{"compound": "AgAlBr4", "space_group": "I-4", "method": "r²SCAN+rVV10", "incompressibility [GPa]": 13}
{"compound": "LiPb4GdTh6Cl36", "space_group": "P3", "method": "r²SCAN+rVV10", "incompressibility [GPa]": 20}
{"compound": "cesium rubidium magnesium phosphide CsRbMg2P2", "space_group": "P4/nmm", "method": "DFT (r2SCAN)", "incompressibility [GPa]": 25}
{"compound": "calcium indium gallium oxide CaInGaO4", "space_group": "P4_122", "method": "DFT (r2SCAN)", "incompressibility [GPa]": 160}
{"compound": "hafnium niobium copper silicide Hf2Nb3CuSi3", "space_group": "Pnma", "method": "DFT (r2SCAN)", "incompressibility [GPa]": 177}
{"compound": "Ni-Be-Al compound Ni2BeAl", "space_group": "Fm-3m", "method": "DFT (r2SCAN)", "incompressibility [GPa]": 182}
{"compound": "calcium beryllium nitride Ca2BeN2", "space_group": "I4/mmm", "method": "DFT (r2SCAN)", "incompressibility [GPa]": 93}
{"compound": "Rb6Fe6SnSi17O48", "space_group": "P1", "method": "r²SCAN+U", "incompressibility [GPa]": 54}